{"formula": "monoclinic HfTiSi2", "sg": "P2_1/m", "case": "(001) plane strained biaxially by +1.6%", "xc": "DFT (LDA)", "N(E) within ~0.2 eV of E_F [states/eV per atom]": 0.280}
{"formula": "trigonal V2HfCN2", "sg": "P3m1", "xc": "DFT-PBE", "N(E) within ~0.2 eV of E_F [states/eV per atom]": 0.588}
{"formula": "L12 Ag3In", "case": "ε_[001] = +1%, uniaxial", "xc": "DFT-PBE", "remark": "doubtful", "N(E) within ~0.2 eV of E_F [states/eV per atom]": 0.312}
{"formula": "Cu2NCl", "sg": "P-4m2", "xc": "DFT-PBE", "N(E) within ~0.2 eV of E_F [states/eV per atom]": 0.463, "average band velocity magnitude at E_F [10⁵ m/s]": 3.536}
{"formula": "trigonal W2Mo", "sg": "P-3m1", "case": "(0001) plane strained biaxially by +1.5%", "xc": "WC", "N(E) within ~0.2 eV of E_F [states/eV per atom]": 0.511, "average band velocity magnitude at E_F [10⁵ m/s]": 7.618}
{"formula": "tetragonal MnFeCo6", "sg": "P4/mmm", "case": "(100) plane strained biaxially by +1.2%", "xc": "DFT-PBEsol", "N(E) within ~0.2 eV of E_F [states/eV per atom]": 1.577, "highest spin magnetic moment among all atomic sites [μ_B]": 2.520, "strain energy [meV atom⁻¹]": 2.198, "average in-plane normal stress (+ tensile, − compressive) [GPa]": 3.211}
{"formula": "tetragonal LuPd2", "sg": "I4/mmm", "xc": "DFT-PBE", "N(E) within ~0.2 eV of E_F [states/eV per atom]": 0.587, "Drude ħω_p (rms average over x, y and z) [eV]": 4.507, "basal-plane Drude plasma energy ħω_p [eV]": 4.275, "c-axis Drude plasma frequency [eV]": 4.938, "ρ × λ (directional average) [10⁻¹⁶ Ω m²]": 12.74, "(ρλ)_ab [10⁻¹⁶ Ω m²]": 14.13}
{"formula": "orthorhombic NiSi", "sg": "Pmmn", "case": "under biaxial strain of +1.5% in the (001) plane, other dimensions fixed", "xc": "DFT-PBE", "N(E) within ~0.2 eV of E_F [states/eV per atom]": 0.304, "average band velocity magnitude at E_F [10⁵ m/s]": 5.670, "strain energy [meV atom⁻¹]": 5.704, "average in-plane normal stress (+ tensile, − compressive) [GPa]": 5.148}
{"formula": "ReWTe4", "case": "freestanding sheet", "xc": "r2SCAN+rVV10", "N(E) within ~0.2 eV of E_F [states/eV per atom]": 0.319}
{"formula": "orthorhombic Ag2CdTl", "sg": "Pmm2", "case": "ε_[100] = -3%, uniaxial", "xc": "DFT (r2SCAN)", "N(E) within ~0.2 eV of E_F [states/eV per atom]": 0.304}
{"formula": "Sr2CuO2Br2", "sg": "I4/mmm", "case": "+1.5% uniaxial strain along [001]", "xc": "r2SCAN+D3(BJ)", "N(E) within ~0.2 eV of E_F [states/eV per atom]": 0.119, "strain energy [meV atom⁻¹]": 0.214, "uniaxial stress σ (positive in tension) [GPa]": 0.328}
{"formula": "monoclinic WMo5", "sg": "P2/m", "case": "ε_[100] = -0.5%, uniaxial", "xc": "DFT-PBE", "N(E) within ~0.2 eV of E_F [states/eV per atom]": 0.587}